Calculated properties

formula, symmetry, case, functional, remark, result
"SiO₂(101) (α-cristobalite, OSiMe3: 2.4 nm⁻², OH: 2.4 nm⁻²)", -, "O atom (in C5H2F6O2; bonded to H and C; donating an H bond to O) of reacted hexafluoroacetylacetone (enol) (turned into C6H5F6O2 (with CH3 from the slab, on Si)), surface coverage 0.61 nm⁻²", r2SCAN on r2SCAN+rVV10 geometries, one of several forms of this termination; other products may be lower, "ground-state Bader charge of O -1.22 e; Q_Bader of O (final state, incl. core-hole charge) -0.74 e; Bader electrons gained by the adsorbate upon core-hole creation (overestimates the charge transfer) 0.18"
InGaZnO₄, P2/m, "gallium-zinc pair (GaZn–ZnGa), row-ordered Ga/Zn, charge state 0", DFT-r2SCAN, -, Bader atomic charge at a single O site (distance to defect centre: 1.3 Å) -1.30 e; Bader atomic charge at a single O site (distance to defect centre: 1.5 Å) -1.31 e; Bader atomic charge at a single Zn site (distance to defect centre: 1.6 Å) 1.32 e; Bader atomic charge at a single Ga site (distance to defect centre: 1.6 Å) 1.94 e; Bader atomic charge at a single O site (distance to defect centre: 2.6 Å) -1.29 e; average partial charge from Bader analysis of 2 oxygen atoms 2.7 Å away from the defect center -1.31 e
monoclinic HfO₂(1̄11) hydroxylated to 2.3 bridged and 2.3 terminal OH groups/nm², -, "O atom (bonded to C and Hf) of intact adsorbed Hf(OMe)4, surface coverage 0.76 nm⁻²", r2SCAN on r2SCAN+rVV10 geometries, a bond of the surface opens, "ground-state Bader charge of O -1.23 e; Q_Bader of O (final state, incl. core-hole charge) -0.70 e; Bader electrons gained by the adsorbate upon core-hole creation (overestimates the charge transfer) 0.20"
bare amorphous Al2O3, -, "O atom (bonded to O and Al of the surface) of adsorbed atomic O, coverage 0.90 per nm²", r2SCAN on r2SCAN+rVV10 geometries, "one small patch, and a learned potential made the glass; less sure, as electrons probably drifted into a level that the hole pulls down", "Q_Bader of O (final state, incl. core-hole charge) -0.35 e; Bader electrons gained by the adsorbate upon core-hole creation (overestimates the charge transfer) 0.63"